DFT results

With revPBE, we obtain for Pb2TlCsBr6 in No. 31 (remark: doubtful: it includes the strain energy of another functional's geometry) an E_mix (ref. CsPbBr3 and TlPbBr3, both Pnma) of 1.482 meV per atom.
Calculations on Pb4Tl3CsBr12 in No. 6 with r2SCAN (remark: doubtful: it includes the strain energy of another functional's geometry) yield an E_mix (ref. CsPbBr3 and TlPbBr3, both Pnma) of 7.012 meV per atom.